Simulation summary

KBrF2 (space group No. 166)
functional: HSE06
computed Eg: 4.38 eV

TiBa3S5 (space group No. 140)
functional: HSE06
computed Eg: 2.21 eV

Tl2PbSe2 (space group P-3m1)
functional: HSE06
computed Eg: 0.06 eV

sodalite-type tetracalcium trialuminate
functional: r2SCAN
computed Eg: 4.52 eV

CsPbBiS3 (space group P3m1)
functional: HSE06
computed Eg: 1.51 eV

CsPbF3 (space group R3c)
functional: HSE06
computed Eg: 4.76 eV

NaYOsH6 (space group F-43m)
functional: HSE06
computed Eg: 4.10 eV

Al4BaO7 (space group No. 163)
functional: HSE06
computed Eg: 6.44 eV

NiCaGe (space group No. 62)
functional: PBEsol
computed Eg: 0.00 eV

ThO(CO3) (space group Pmm2)
functional: HSE06
computed Eg: 5.55 eV

GaAuZr (space group No. 216)
functional: HSE06
computed Eg: 0.91 eV

Rb4Ta3SbO12 (space group Pm)
functional: G0W0 with spin-orbit coupling
computed Eg: 4.11 eV

SnBiLiI6 (space group No. 149)
functional: HSE06
computed Eg: 1.74 eV

ICl (space group P21/c)
functional: HSE06
computed Eg: 2.69 eV

Cd3MgLiP3 (space group No. 8)
functional: HSE06
computed Eg: 1.21 eV

Sn2Rb3Br9 (space group No. 156)
functional: HSE06
computed Eg: 1.11 eV